{"compound": "B1 lead(II) selenide", "system": "substitutional S impurity at the Se site, Δμ_i = 0 for all elements, relative to the elemental phases", "method": "HSE06", "remark": "not checked against measurements", "E_form (E_F at midgap) [eV]": 0.05, "favored charge state for the Fermi level at the gap center [e]": 0.00, "formation energy at the VBM for charge state 0 [eV]": 0.05}
{"compound": "wurtzite cadmium selenide", "system": "Ar interstitial, Δμ_i = 0 for all elements, relative to the elemental phases", "method": "r2SCAN+rVV10 with HSE06 band edges", "remark": "a lower state may be missing; not checked against measurements", "E_form (E_F at midgap) [eV]": 1.66, "favored charge state for the Fermi level at the gap center [e]": 0.00}
{"compound": "ordered Mg0.5Zn0.5Se", "space_group": "P-4m2", "system": "Ar interstitial, atomically ordered alloy, each species in equilibrium with its pure elemental phase", "method": "rev-vdW-DF2 with HSE06 band edges", "remark": "a lower state may be missing; not checked against measurements", "E_form (E_F at midgap) [eV]": 2.97, "favored charge state for the Fermi level at the gap center [e]": 0.00}
{"compound": "rhombohedral BTO", "system": "substitutional K impurity at the Ti site, Δμ_i = 0 for all elements, relative to the elemental phases", "method": "HSE06", "remark": "a hybrid suits this metal reservoir poorly; not checked against measurements", "E_form (E_F at midgap) [eV]": 8.77, "favored charge state for the Fermi level at the gap center [e]": -3, "formation energy at the VBM for charge state -1 [eV]": 12.12, "formation energy at the VBM for charge state -3 [eV]": 15.01}
{"compound": "ferroelectric LiNbO3", "space_group": "R3c", "system": "Fe on Nb's site, with the pure elements as reservoirs", "method": "r2SCAN with HSE06 band edges", "remark": "not checked against measurements", "E_form (E_F at midgap) [eV]": 6.61, "favored charge state for the Fermi level at the gap center [e]": -2}
{"compound": "ordered In0.25Al0.75As", "space_group": "P-43m", "system": "substitutional Er impurity at the In site, atomically ordered alloy, each species in equilibrium with its pure elemental phase", "method": "rev-vdW-DF2 with HSE06 band edges", "remark": "the guest's 4f shell is frozen; not checked against measurements", "E_form (E_F at midgap) [eV]": -0.65, "favored charge state for the Fermi level at the gap center [e]": 0.00}
{"compound": "Aurivillius-phase SBT", "space_group": "Cmc21", "system": "substitutional Si impurity at the Bi site, Δμ_i = 0 for all elements, relative to the elemental phases", "method": "r2SCAN with HSE06 band edges", "remark": "not checked against measurements", "E_form (E_F at midgap) [eV]": -3.48, "favored charge state for the Fermi level at the gap center [e]": 1}
{"compound": "Cu2O (copper(I) oxide)", "space_group": "Pn-3m", "system": "substitutional vanadium impurity at the Cu site, Δμ_i = 0 for all elements, relative to the elemental phases", "method": "rev-vdW-DF2 with HSE06 band edges", "remark": "not checked against measurements", "E_form (E_F at midgap) [eV]": 0.14, "favored charge state for the Fermi level at the gap center [e]": 1}
{"compound": "ordered Mg0.5Zn0.5O", "space_group": "Pmc21", "system": "substitutional Cd impurity at the Mg site, atomically ordered alloy, each species in equilibrium with its pure elemental phase", "method": "HSE06", "remark": "not checked against measurements", "E_form (E_F at midgap) [eV]": 3.64, "favored charge state for the Fermi level at the gap center [e]": 0.00, "formation energy at the VBM for charge state 0 [eV]": 3.64}
{"compound": "zinc-blende ZnS", "space_group": "F-43m", "system": "interstitial Ni, with the pure elements as reservoirs", "method": "HSE06", "remark": "a lower state may be missing; a hybrid suits this metal reservoir poorly; not checked against measurements", "E_form (E_F at midgap) [eV]": 1.37, "favored charge state for the Fermi level at the gap center [e]": 1, "formation energy at the VBM for charge state +2 [eV]": -0.72, "formation energy at the VBM for charge state +1 [eV]": -0.32, "formation energy at the VBM for charge state 0 [eV]": 1.95}
{"compound": "YAG (yttrium aluminum garnet)", "space_group": "Ia-3d", "system": "substitutional Bi impurity at the Y site, Δμ_i = 0 for all elements, relative to the elemental phases", "method": "rev-vdW-DF2 with HSE06 band edges", "remark": "not checked against measurements", "E_form (E_F at midgap) [eV]": 6.70, "favored charge state for the Fermi level at the gap center [e]": 0.00}
{"compound": "ordered Ga0.25Al0.75P", "space_group": "P-43m", "system": "substitutional Re impurity at the Ga site, atomically ordered alloy, growth limit most favourable to defect formation, rhenium and gallium chemical potentials of -0.13 and -0.39 eV, respectively, measured from the elements", "method": "r2SCAN with HSE06 band edges", "remark": "not checked against measurements", "E_form (E_F at midgap) [eV]": 2.83}
{"compound": "CdI2-type hafnium disulphide", "system": "Ni interstitial, Δμ_i = 0 for all elements, relative to the elemental phases", "method": "r2SCAN+rVV10 with HSE06 band edges", "remark": "a lower state may be missing; not checked against measurements", "E_form (E_F at midgap) [eV]": -0.07, "favored charge state for the Fermi level at the gap center [e]": 0.00}
{"compound": "ordered In0.125Al0.875N", "space_group": "Cm", "system": "substitutional Sr impurity at the In site, atomically ordered alloy, each species in equilibrium with its pure elemental phase", "method": "HSE06", "remark": "not checked against measurements", "E_form (E_F at midgap) [eV]": 1.93, "favored charge state for the Fermi level at the gap center [e]": -1, "formation energy at the VBM for charge state +1 [eV]": 1.98, "formation energy at the VBM for charge state 0 [eV]": 2.72, "formation energy at the VBM for charge state -1 [eV]": 4.20}
{"compound": "tetragonal PbTiO3", "space_group": "P4mm", "system": "Au on Ti's site, with the pure elements as reservoirs", "method": "r2SCAN with HSE06 band edges", "remark": "not checked against measurements", "E_form (E_F at midgap) [eV]": 9.63, "favored charge state for the Fermi level at the gap center [e]": -3}
{"compound": "bixbyite lanthana", "system": "substitutional W impurity at the La site, Wyckoff position 24d, 6-fold coordinated by O, mean distance 2.45 Å, chemical potentials at the lowest formation energy: Δμ(W) = 0 eV, Δμ(La) = -3.49 eV (referenced to the elements)", "method": "r2SCAN with HSE06 band edges", "remark": "not checked against measurements", "E_form (E_F at midgap) [eV]": -0.23}